At the r²SCAN+rVV10 and r²SCAN level, ordered Mg$_{0.2}$Cd$_{0.8}$Te (space group R3m, no. 160) (remark: signs depend on the cell's orientation) shows a piezoelectric strain coefficient (d15) of 2.5 pC/N, a piezoelectric strain coefficient (d22) of 2.3 pC/N, a piezoelectric strain coefficient (d31) of 1.6 pC/N and a piezoelectric strain coefficient (d33) of -3.4 pC/N.
According to r2SCAN, Cd$_2$OS (space group I$\bar{4}$2d, no. 122) (remark: signs depend on the cell's orientation) has a piezoelectric strain coefficient (d14) of -19.9 pC/N and a piezoelectric strain coefficient (d36) of -25.1 pC/N.
According to r²SCAN+rVV10 and r²SCAN, NaBaBi (space group P$\bar{6}$2m, no. 189) (remark: signs depend on the cell's orientation) has a piezoelectric strain coefficient (d11) of 3.4 pC/N.
At the r2SCAN level, MgAgAs-type TiPtGe (remark: signs depend on the cell's orientation) shows a piezoelectric strain coefficient (d14) of 0.0 pC/N.
At the r2SCAN level, Rb$_3$VO(CO$_3$)(O$_2$)$_2$ (space group Cm, no. 8) (remark: signs depend on the cell's orientation) shows a piezoelectric strain coefficient (d11) of -0.5 pC/N, a piezoelectric strain coefficient (d12) of -5.4 pC/N, a piezoelectric strain coefficient (d13) of 5.5 pC/N, a piezoelectric strain coefficient (d15) of 8.8 pC/N, a piezoelectric strain coefficient (d24) of -4.4 pC/N and a piezoelectric strain coefficient (d26) of -18.6 pC/N.
At the r2SCAN level, Ba$_8$Bi$_4$O$_{17}$ (space group P1, no. 1) (remark: signs depend on the cell's orientation) shows a piezoelectric strain coefficient (d21) of -1.0 pC/N, a piezoelectric strain coefficient (d22) of 0.9 pC/N, a piezoelectric strain coefficient (d23) of -0.2 pC/N, a piezoelectric strain coefficient (d24) of -0.8 pC/N, a piezoelectric strain coefficient (d25) of -2.5 pC/N and a piezoelectric strain coefficient (d26) of 5.8 pC/N.
According to r2SCAN, SrCaTi$_2$O$_6$ (space group Pmc2$_1$, no. 26) (remark: signs depend on the cell's orientation) has a piezoelectric strain coefficient (d15) of 58.3 pC/N, a piezoelectric strain coefficient (d24) of 103 pC/N, a piezoelectric strain coefficient (d31) of -10.3 pC/N, a piezoelectric strain coefficient (d32) of 12.8 pC/N and a piezoelectric strain coefficient (d33) of 24.6 pC/N.
According to r2SCAN, La$_5$Y$_{11}$O$_{24}$ (space group P1, no. 1) (remark: signs depend on the cell's orientation) has a piezoelectric strain coefficient (d31) of -0.1 pC/N, a piezoelectric strain coefficient (d32) of 0.1 pC/N, a piezoelectric strain coefficient (d33) of 0.7 pC/N, a piezoelectric strain coefficient (d34) of -1.2 pC/N, a piezoelectric strain coefficient (d35) of -0.5 pC/N and a piezoelectric strain coefficient (d36) of 0.0 pC/N.
At the r2SCAN level, Ag$_2$GeSiS$_4$ (space group Pmn2$_1$, no. 31) (remark: signs depend on the cell's orientation) shows a piezoelectric strain coefficient (d15) of 38.2 pC/N, a piezoelectric strain coefficient (d24) of -30.5 pC/N, a piezoelectric strain coefficient (d31) of 0.2 pC/N, a piezoelectric strain coefficient (d32) of -3.5 pC/N and a piezoelectric strain coefficient (d33) of 3.9 pC/N.
At the r2SCAN level, V$_2$O$_5$ (vanadium(V) oxide) (space group Cc, no. 9) (remark: signs depend on the cell's orientation) shows a piezoelectric strain coefficient (d31) of -1.6 pC/N, a piezoelectric strain coefficient (d32) of -0.9 pC/N, a piezoelectric strain coefficient (d33) of -26.1 pC/N and a piezoelectric strain coefficient (d35) of -26.4 pC/N.
According to r²SCAN+rVV10 and r²SCAN, Zn2TeSe (space group R3m) (remark: signs depend on the cell's orientation) has a piezoelectric strain coefficient (d15) of 0.3 pC/N, a piezoelectric strain coefficient (d22) of 0.7 pC/N, a piezoelectric strain coefficient (d31) of 0.4 pC/N and a piezoelectric strain coefficient (d33) of -0.2 pC/N.
At the r2SCAN level, Ca3P4 (space group Fdd2) (remark: signs depend on the cell's orientation) shows a piezoelectric strain coefficient (d15) of -3.2 pC/N, a piezoelectric strain coefficient (d24) of 3.3 pC/N, a piezoelectric strain coefficient (d31) of -0.6 pC/N, a piezoelectric strain coefficient (d32) of 0.5 pC/N and a piezoelectric strain coefficient (d33) of -2.6 pC/N.
According to r2SCAN, MgCdZn$_2$O$_4$ (space group I$\bar{4}$2m, no. 121) (remark: signs depend on the cell's orientation) has a piezoelectric strain coefficient (d14) of 15.6 pC/N and a piezoelectric strain coefficient (d36) of 14.1 pC/N.
At the r²SCAN+U and HSE06 level, YCrO$_4$ (yttrium chromate(V)) (space group I4$_1$22, no. 98) (remark: signs depend on the cell's orientation) shows a piezoelectric strain coefficient (d14) of -2.7 pC/N.
At the r²SCAN+U and HSE06 level, MnTiV$_2$O$_6$ (space group P1, no. 1) (remark: signs depend on the cell's orientation) shows a piezoelectric strain coefficient (d11) of 2.2 pC/N, a piezoelectric strain coefficient (d12) of -2.9 pC/N, a piezoelectric strain coefficient (d13) of 0.4 pC/N, a piezoelectric strain coefficient (d14) of 1.6 pC/N, a piezoelectric strain coefficient (d15) of -14.4 pC/N and a piezoelectric strain coefficient (d16) of -4.6 pC/N.
At the r²SCAN+rVV10 and r²SCAN level, Se$_2$S (space group P2$_1$, no. 4) (remark: signs depend on the cell's orientation) shows a piezoelectric strain coefficient (d34) of 7.7 pC/N and a piezoelectric strain coefficient (d36) of 13.2 pC/N.